Computed values

Within DFT-r2SCAN, a Ga atom (bonded to 4 O; 3.87 Å from the defect) at an O vacancy holding one H (charge +1; as H on metal; the missing O was bonded to 1 In and 3 Ga; nearest metals Ga at 2.0 Å, Ga at 2.3 Å, Ga at 2.4 Å, In at 2.5 Å and Ga at 3.7 Å) in non-crystalline InGaZnO4 (remark: such values missed their lab check; a learned potential made the glass) is found to have a ⁷¹Ga quadrupole coupling C_Q (eQV_zz/h) of -14.2 MHz and an electric field gradient asymmetry parameter of 0.89.